We ran GGA-PBE on a (001)-oriented Ni2CuSn surface [Cmcm] (thickness t = 8.6 Å) and found that its E_surf is 1.1 J m⁻². We ran GGA-PBE on a neutral P-site vacancy (V_P) (next to 4 In) in ordered In0.75Al0.25P [Pmm2] (32-atom supercell) (remark: doubtful: the moment doesn't fit the electron count, so bands are partly filled on this k-mesh) and found that its cell spin magnetic moment is 0.847 μ_B and its largest local magnetic moment (spin contribution) is 0.034 μ_B. When Fe substituting for Co (next to 6 Co, 1 Ge and 6 Si) in Co4GeSi3 [R3] (1 in 16) is calculated with GGA-PBE (remark: doubtful), the substitution energy E_sub is 0.3 eV. We ran GGA-PBEsol on a (010)-oriented ordered GeS0.5Te0.5 surface [Cm] (thickness t = 6.0 Å) and found that its E_vac − E_CBM is 4.2 eV. When Al2NP [R3m] is calculated with GGA-PBE, the average volume per atom is 15 A^3/atom. We ran GGA-PBE on P on the Te site (P_Te) (6-fold site) in a sheet of SnSb2Te4 (dopant: P, 25%) and found that its a-axis length is 4.191 Å, its geometric thickness (center to center of the outermost atoms) is 10.68 Å, its average of the 6 shortest interatomic distances from the doping site is 2.859 Å and its per-atom area change ΔA/A_0 is -8.035 %. When η-AuSn4 [Ccce] is calculated with GGA-PBE, the DOS near E_F (about ±0.2 eV) is 0.474 states/eV per atom. When a (11-20)-oriented MgScAlO4 surface [R3m] (thickness t = 8.2 Å) is calculated with revPBE, the VBM depth below vacuum is 5.4 eV. When Y3Fe2 [P63/m] is calculated with GGA-PBEsol, the ⟨d_NN⟩ is 2.705 Å, the c lattice constant is 4.140 Å and the mean interatomic distance between iron and its 2 nearest neighbouring atoms is 2.491 Å. When Tl3AsSeS2 [Cm] is calculated with r²SCAN, the CBM effective mass is 0.75 m_0. When Zn substituting for Ni in Pt3NiAl4 [R3] (1 in 4) is calculated with GGA-PBEsol, the substitution energy E_sub is 0.8 eV. We ran SCAN on a (11-20)-oriented wurtzite CdTe surface [P6_3mc] (thickness t = 11.5 Å) (remark: doubtful: it includes the strain energy of another functional's geometry) and found that its E_surf is 0.2 J m⁻². When a (11-20)-oriented In2Al3As4Sb surface [R3m] (thickness t = 4.2 Å) is calculated with GGA-PBEsol, the VBM depth below vacuum is 5.4 eV. We ran GGA-PBE on Ge on the Al site (Ge_Al) (next to 8 Al and 4 Mo) in NbMoAl6 [P4/mmm] (1 out of 24) and found that its DOS near E_F (about ±0.4 eV) is 0.385 states/eV per atom. We ran GGA-PBEsol on a (111)-oriented Pd surface (thickness t = 11.2 Å) and found that its ⟨d_NN⟩ is 2.734 Å, its slab thickness d between the centres of the outermost atoms is 8.941 Å and its closest atom–atom distance is 2.731 Å. We ran WC on TiO2-B (remark: doubtful: it includes the strain energy of another functional's geometry) and found that its formation energy per atom is -3.1 eV atom⁻¹. Measurements on TiO2 (rutile, P42/mnm) find a formation enthalpy of -945 kJ/mol, or -3.26 eV/atom (298.15 K).